Compound	Space group	System	Theory	Remark	Formation enthalpy [eV]
monoclinic In2Sc2YN5	C2/m, no. 12	neutral Sc-on-In antisite, supercell size: 30 atoms, reference: pure elements	GGA-PBE	doubtful: it includes the strain energy of another functional's geometry	-4.42
Ta2Nb3N5	P-6m2	neutral Nb-on-Ta antisite, 40-atom cell, from the pure elements	r²SCAN	-	0.00
trigonal ZnCdSSe	P3m1, no. 156	neutral Se vacancy, supercell size: 36 atoms, reference: pure elements	PET-MAD-S 1.6+D3(BJ) (machine-learned potential)	-	3.93
triclinic TlNaSb2Te4	P-1, no. 2	neutral Sb vacancy, supercell size: 32 atoms, reference: pure elements	GGA-PBE	doubtful: it includes the strain energy of another functional's geometry	1.59